Computed values

MgPt2Ga (space group P4/mmm), Ni substituting for Pt, 1 in 16
functional: DFT (PBEsol)
N(E) within ~0.4 eV of EF: 0.264 states/eV per atom

tetragonal Ir2Pt (space group I4/mmm, No. 139)
functional: DFT (PBEsol)
N(E) within ~0.4 eV of EF: 1.192 states/eV per atom

triclinic Sr3In7Ga4 (space group P-1, No. 2), neutral point defect v_In (4-fold site), calculated in a cell of 28 atoms
functional: hybrid DFT (HSE06)
N(E) within ~0.4 eV of EF: 0.325 states/eV per atom

AuAl (space group P-31m), Tl substituting for Al, 1 in 18
functional: hybrid DFT (HSE06)
N(E) within ~0.4 eV of EF: 0.175 states/eV per atom

Ti2CrIr (space group P4/mmm), Pt substituting for Ir, 1 in 8
functional: DFT (LDA)
remark: doubtful: the result may owe much to the strain of another method's geometry
N(E) within ~0.4 eV of EF: 0.886 states/eV per atom
total spin moment per cell: 0.003 μ_B
maximum spin magnetic moment on a single atom: 0.001 μ_B

ScZr2Zn3 (space group P4/mmm)
functional: vdW-DF-cx
N(E) within ~0.4 eV of EF: 0.777 states/eV per atom

cubic Nb6PdGa (space group Pm-3, No. 200)
functional: HSE12s
N(E) within ~0.4 eV of EF: 1.068 states/eV per atom

Cu (space group C2/m), Pd substituting for Cu (site 1 of 2), 1 in 27
functional: WC
N(E) within ~0.4 eV of EF: 0.266 states/eV per atom

cubic Nb3Te (space group Pm-3n, No. 223), point defect Re_Nb, site fraction 1/24
functional: r²SCAN+D3(BJ)-ATM
N(E) within ~0.4 eV of EF: 0.511 states/eV per atom

tetragonal LaRu2Zn2C (space group P4/mmm, No. 123), point defect B_C, site fraction 1/4
functional: DFT (PBEsol)
N(E) within ~0.4 eV of EF: 0.506 states/eV per atom

IrB (space group Pnma), (010) surface, 5.7 Å film
functional: DFT (PBEsol)
N(E) within ~0.4 eV of EF: 0.317 states/eV per atom

monoclinic Sc6N5 (space group C2/m, No. 12), neutral point defect v_N (site 2 of 3), calculated in a cell of 33 atoms
functional: hybrid DFT (HSE06)
N(E) within ~0.4 eV of EF: 0.220 states/eV per atom

tetragonal La2AuSb4 (space group P-4m2, No. 115), neutral point defect v_Au, calculated in a cell of 28 atoms
functional: HSEsol
N(E) within ~0.4 eV of EF: 0.343 states/eV per atom

monoclinic PdAgS4 (space group P2/c, No. 13), neutral point defect v_Pd, calculated in a cell of 24 atoms
functional: DFT (PBEsol)
remark: doubtful: the cell's symmetry or starting geometry may have kept it from a lower structure
N(E) within ~0.4 eV of EF: 0.538 states/eV per atom

rhombohedral barium disilicide (BaSi2) (space group R-3m, No. 166)
functional: mBEEF
N(E) within ~0.4 eV of EF: 0.248 states/eV per atom

tetragonal MgIr4NiGa2 (space group P4/mmm, No. 123), neutral point defect Ir_Ni, calculated in a cell of 32 atoms
functional: DFT (r2SCAN)
N(E) within ~0.4 eV of EF: 0.431 states/eV per atom
degree of spin polarisation around EF: -23.58 %
total spin moment per cell: 6.489 μ_B
maximum spin magnetic moment on a single atom: 1.154 μ_B